Calculated properties

With LAK on r2SCAN geometries, we obtain for an O atom (bonded to 1 Ga and 2 Zn; 2.67 Å from the defect) at an O vacancy with one H 2.7 Å away (charge -1; as H on metal; the missing O was bonded to 1 Ga and 2 Zn; the metals nearest to the vacant site are Ga at 1.4 Å, Zn at 1.8 Å, Ga at 2.9 Å, Zn at 3.4 Å and Ga at 3.7 Å) in low-density non-crystalline InGaZnO4 (mass density 5.53 g/cm³) (remark: such values missed their lab check; a learned potential made the glass; metals trap two of the electrons, and in HSE06 such forms are almost never as stable as charge +1) a ¹⁷O C_Q of 3.78 MHz.
Calculations on the V_Y defect in cubic yttrium(III) oxide [Ia-3] (6-fold O-coordinated Y site, mean distance 2.28 Å, total magnetic moment 1 μB for q = 0 and 0 μB for q = -1) with HISS (remark: one charge is never the lowest (negative U); such values missed their lab check) yield a Franck–Condon shift d_FC in charge state 0, from the geometry of charge state -1 of 1.68 eV, a Huang–Rhys factor S for relaxation in charge state 0 from the geometry of charge state -1 of 40, an accepting-mode phonon energy ħΩ for charge state 0, along the 0/-1 configuration coordinate of 39 meV, a Franck–Condon shift d_FC in charge state -1, from the geometry of charge state 0 of 1.71 eV, a Huang–Rhys factor S for relaxation in charge state -1 from the geometry of charge state 0 of 42 and an accepting-mode phonon energy ħΩ for charge state -1, along the 0/-1 configuration coordinate of 37 meV.
With ωB97M-V//r2SCAN+rVV10 with a CCSD(T) cluster correction, we obtain for the reaction BH2* → BH* + H* (decomposition of an adsorbed fragment; the group's H moves to a surface Si atom that is two bonds from its site) at two neighbouring atoms of a step's edge (Si-BH2 and bare Si) on stepped 4H-SiC(000-1) surface with bilayer steps, H-terminated except at the reaction site (surface supercell of 2.62 nm²) (remark: r2SCAN+rVV10 missed its lab check on barriers; a higher saddle may lie on the way) a reaction barrier of 0.68 eV and a reverse barrier of 0.30 eV.
With r2SCAN+rVV10//rev-vdW-DF2, we obtain for AlH(CH3)F(a) → AlHF(a) + CH3(a), RuAl(110), Al/Ru termination (remark: the same calculation in rev-vdW-DF2 missed its lab check; only an estimate, as no saddle converged; the slab's lower magnetic state isn't used) an activation energy from the adsorbed reactant of 0.04 eV and an E_TS relative to the gas-phase reactant of -3.08 eV.
With rev-vdW-DF2//r2SCAN+rVV10, we obtain for the reaction NH2(surface) + 1/2 Cl2(g) → Cl(surface) + 1/2 N2(g) + H2(g) on NH2/NH-terminated β-Si3N4(10-10) (4.5/4.5 per nm²) after swapping 0.8 NH2 per nm² for Cl (cell area 1.32 nm²) (remark: not checked against measurements) an avg. reaction energy, zero to current coverage of -0.36 eV.
With r2SCAN molecular dynamics, we obtain for one impact of a neutral 35 eV Ar atom on Si(100)-2×1 fully covered by Br-Si-Si-Br dimers (normal-incidence trajectory aimed 0.1 Å off the highest atom (Br), 0.10 Å from Br at height 2.1 Å above the top and 0.70 Å from top-level Si, slab at 0 K, depths from the highest host atom, positive downward) (remark: one trajectory, not a mean) a projectile kinetic energy E_k at time 39 fs of 6.07 eV and a projectile kinetic energy E_k at time 51.3 fs of 6.15 eV.
With DD-PBE0 on HSE06 geometries, we obtain for the Mn_Ga–Al_Ga center in hexagonal gallium(III) nitride (charge -1, spin 5/2, about C1 symmetry, nucleus: Ga with 4 N at 1.91 to 1.96 Å, 3.19 Å from the atom with the most spin) (remark: the isotropic part lacks core polarization) a ⁶⁹Ga isotropic hyperfine coupling of 9.30 MHz and a b(⁶⁹Ga) (axial hf term, A∥ = a + 2b) of 0.61 MHz.
With harmonic transition-state theory on r2SCAN+rVV10//rev-vdW-DF2, we obtain for the reaction Co(iPr-dad)2* → Co(iPr-dad)* + iPr-dad* on Si-terminated CoSi2(111) precovered with 2.0 N(CH3)2 per nm² (1.49 nm² cell, iPr-dad: 1,4-diisopropyl-1,4-diazabutadiene) (remark: the same calculation in rev-vdW-DF2 missed its lab check on clean surfaces' barriers; the barrier may be too high, as the path starts above the reactants' lowest state; DFT didn't follow the whole path; may be too fast, as any rise to the separated fragments isn't counted) a 200 °C forward rate constant, log10(k/s⁻¹) of -9.6, a 300 °C forward rate constant, log10(k/s⁻¹) of -6.3, a 400 °C forward rate constant, log10(k/s⁻¹) of -3.9 and a log10 of the reactive sticking probability at 300 °C, assuming no blocking by the layer of -16.1.
With rev-vdW-DF2, we obtain for an ordered monolayer of the carboxylic acid C12H24O2 (R-COOH → RCOO* + ½ H2, R = undecyl) on pristine NiAl(110) (remark: this kind of calculation missed its lab check) a surface coverage giving the lowest energy per molecule, out of 3.46 and 4.33 of 4.33 molecules/nm².
Calculations on a surface Ni atom (bonded to 4 Si, and to C of the adsorbate; 0.3 Å above the adsorbate-free surface's top heavy atom; one of 2 alike) beside intact adsorbed dicobalt hexacarbonyl tert-butylacetylene on bare, unpassivated NiSi(010) (space group No. 62, Pnma setting, b shortest) (surface coverage 0.44 nm⁻²) with r2SCAN ΔSCF on r2SCAN+rVV10 geometries (remark: its lab check passed, but had no case like this; the thin slab distorts; the surface is metastable, as it has a lower form; partly dissociated, with a bond stretched by over 18%; its calibration, in a metal, may not carry over; a bond of the surface opens) yield a Ni 2p3/2 core-level binding energy relative to E_F (calibrated against one experimental peak) of 853.27 eV.
With HSE06 ΔSCF on r2SCAN+rVV10 geometries, we obtain for a C atom (in a molecule with no bond to the surface; bonded to H, O and 2 C) of intact adsorbed iPrOH on alpha-quartz SiO2(0001) bearing 9.7 geminal silanol groups per square nanometer (surface coverage 0.70 nm⁻²) (remark: not checked against measurements) a C 1s CLS vs. gaseous iPrOH (C bonded to H, O and 2 C) of -0.20 eV.
With DFT-HSE06, we obtain for the Au_Ga defect in ZB gallium(III) arsenide (charge 0, spin 1, about C3v symmetry, nucleus: Ga with 4 As at 2.43 to 2.46 Å, 3.97 Å from the atom with the most spin, mean of 3 alike) (remark: the ground state is unsure; sensitive to the k-mesh) a N↑ − N↓ in the atom's Voronoi cell of 0.012 electrons, an integrated s spin density inside the atomic PAW sphere of 0.002 electrons, a spin-up minus spin-down p occupation in the atom's PAW sphere of 0.010 electrons and a d-orbital spin population in the atom's PAW sphere of 0.002 electrons.
Calculations on ZrO2 in the tetragonal P42/nmc phase with 6.25% magnesium and 6.25% molybdenum substitution on the cation sublattice (unstressed, disorder represented by a single Zr28Mg2Mo2O64 quasirandom cell) with r2SCAN+rVV10 (remark: not checked against measurements; the tetragonal cell is distorted, and is tetragonal only on average; the cell is held, and may deform if free) yield an ε_∞ (mean) of 5.10.
Calculations on the reaction Si-CH3 + CH3OH → Si-OCH3 + CH4 of one molecule with one Si-CH3 bond in amorphous carbon-doped silicon oxide (SiCOH) with a methyl/Si molar ratio of unity (represented by Si22C22O33H66) (one bond chosen as representative, 1.86 Å long, coordination 2 O + 2 C at the attacked Si and 3 H + 1 Si at the leaving C, angles to the bond at that C 110°, 111°, 112°) with r2SCAN on r2SCAN+rVV10 geometries (remark: barely checked against measurements; the glass is a bond-switching model; probably about 0.2 eV too low, to judge by coupled cluster on molecules) yield a reaction barrier measured from the free molecule and the empty glass of 2.24 eV and an activation barrier ΔE‡ referenced to the molecule's most stable precursor state at the bond of 2.21 eV.
Calculations on the Si_Hf–C_O center in HZO [Pc] (polar orthorhombic phase, Hf and Zr in alternate (001) planes, charge +1, spin 1/2, on the O site with 2 Hf and 1 Zr at a mean 2.11 Å, about C1 symmetry, nucleus: O with 1 C at 1.44 Å, 1 Hf at 2.13 Å and 2 Zr at 2.26 to 2.87 Å, 1.44 Å from the atom with the most spin) with DFT-HSE06 yield a smallest-magnitude principal value of the ¹⁷O hyperfine tensor of 5.24 MHz, a ¹⁷O A-tensor eigenvalue of intermediate magnitude of 7.67 MHz, a ¹⁷O principal hyperfine coupling constant (largest in magnitude) of -33.3 MHz and a core spin-polarisation contribution to A_iso(¹⁷O) of 9.44 MHz.
Calculations on the aqueous species Co(C6H6NO6)(H2O)2⁻ (distorted octahedral, quartet, ligand bound by 1 amine N and 3 carboxyl O; ligand, in any protonation state: nitrilotriacetate) with B3LYP-D4/C-PCM with no outer waters yield a bond length r(O-H) at the H bearing the most positive charge of 0.971 Å, a vibrational zero-point energy of 472.3 kJ mol⁻¹ and a ligancy of Co of 6.
Calculations on the overall reaction Mo(CO)6(g) + 4 Si2Cl6(g) = MoSi2(s) + 6 SiCl4(g) + 6 CO(g) with ωB97M(2) with measured sublimation enthalpies and rev-vdW-DF2's formation energy of the solid (remark: the same calculation in ωB97M-V missed its lab check) yield a 298 K reaction enthalpy of 0.72 eV.
With RPBE//r2SCAN+rVV10, we obtain for the reaction HfH2* + 2 F* → Hf vacancy + HfH2F2(g) at a top Hf atom (originally bonded to 6 F) on amorphous HfOF2 (1.39 nm² cell) (remark: not checked against measurements; one site of one small amorphous model) a desorption energy of the volatile etch product of 1.26 eV.
With LAK on r2SCAN geometries, we obtain for an O atom (bonded to 4 Zn at 1.94 to 2.08 Å) in amorphous ternary oxide containing indium and zinc in a mole ratio of 1 to 2 (defect-free quenched configuration #4) (remark: such values missed their lab check; a learned potential made the glass) a ¹⁷O C_Q of 2.26 MHz.
Calculations on the etch step Cl2(g) → Cl (on a further Ge) + Cl (on a further Ge), with the surface's Ge-Ge and Ge-Ge parted, and Ge-H formed (the first reaction of Cl2 near the Ge-Ge back bond of (*Ge)2GeCl2; once the site has reacted with 1 HCl) on Ge(111), with one H on each top Ge atom (1.25 nm² cell) with transition-state theory on r2SCAN+rVV10 (remark: this method missed its lab check on barriers; a lower path may exist; another bond may react more easily) yield a log10 of the elementary-step rate per free surface site in s⁻¹ from the gas at p = 1 Torr and T = 25 °C of -2.1, a log10 of the elementary-step rate per free surface site in s⁻¹ from the gas at p = 1 Torr and T = 250 °C of 0.2, a log10 of the elementary-step rate per free surface site in s⁻¹ from the gas at p = 1 Torr and T = 600 °C of 1.5, a log10 of the elementary-step rate constant in s⁻¹ from the adsorbed state at T = 25 °C of 3.0, a log10 of the elementary-step rate constant in s⁻¹ from the adsorbed state at T = 250 °C of 7.2 and a log10 of the elementary-step rate constant in s⁻¹ from the adsorbed state at T = 600 °C of 9.4.
Calculations on the Ge_Ta defect in Ta4N5 [I4/m] (rich limits from the elemental reference phases or the onset of spontaneous vacancy formation, neglecting secondary compound phases) with DFT-r2SCAN (remark: not checked against measurements) yield a solution energy of Ge under Ta-rich conditions, relative to bulk Ge of 4.64 eV and a solution energy of Ge under N-rich conditions, relative to bulk Ge of 2.69 eV.
Calculations on dissolved Re in titanium mononitride [Fm-3m] (rich limits from the elemental reference phases or the onset of spontaneous vacancy formation, neglecting secondary compound phases) with RPBE on r2SCAN geometries (remark: not checked against measurements) yield an activation energy for interstitial diffusion at equilibrium under Ti-rich conditions, referenced to the most stable site of 8.01 eV and an activation energy for interstitial diffusion at equilibrium under N-rich conditions, referenced to the most stable site of 9.77 eV.
With rev-vdW-DF2, we obtain for an ordered monolayer of the carboxylic acid C7H5F9O2 (R-COOH → RCOO* + ½ H2, R = 1H,1H,2H,2H-perfluorohexyl) on clean Cu(100) single-crystal surface (1-molecule cell, 2.25 molecules/nm²) a n(gauche) for the tail bonds of 0 per cell, a mean molecule–substrate bond count of 3 per molecule and a bond length ⟨r(O_mol–Cu_surf)⟩ of 2.07 Å.
With LAK on r2SCAN geometries, we obtain for the O atom (of those within 4 Å) whose 1s level changes most at an O vacancy (charge +2) in amorphous In-Zn oxide (In:Zn = 5:1) (remark: such values missed their lab check; a learned potential made the glass; some sites aren't minima in HSE06; some sites include a lasting rearrangement of the glass) a ¹⁷O NMR quadrupolar coupling magnitude abs(C_Q), averaged over 34 sites of 3.01 MHz, a minimum magnitude of the ¹⁷O quadrupolar coupling constant C_Q over 34 sites of 1.34 MHz, a maximum magnitude of the ¹⁷O quadrupolar coupling constant C_Q over 34 sites of 6.12 MHz, a 1σ spread in the magnitude of C_Q(¹⁷O) across 34 sites of 1.23 MHz, a ¹⁷O NMR quadrupolar coupling magnitude abs(C_Q), averaged over the 4 sites with 2 O–In and 1 O–Zn bonds each of 3.27 MHz and a size of the quadrupole coupling C_Q of ¹⁷O, mean over the 7 sites where it's bonded to 3 In of 4.50 MHz.